Simulation summary

With a mean-field microkinetic model on RPBE//rev-vdW-DF2 (worse than guessing on published processes), we obtain for the Mo(allyl)Cp(CO)2/O$_3$/H$_2$ thermal ALD process for Mo on Mo(110) (doses: 10 Pa for 2 s then 100 Pa for 10 s then 100 Pa for 10 s, with 5 s purges) (remark: this model missed its lab check; the precursor already loosens a ligand as it lands; the model has no sink for the precursor's carbon, so any that stays limits growth; saturation is unsure, as dense layers rebuild the surface; self-limited growth) a net GPC (Mo, 300 °C) of 1.1 atoms/nm² and a net GPC (Mo, 400 °C) of 1.4 atoms/nm².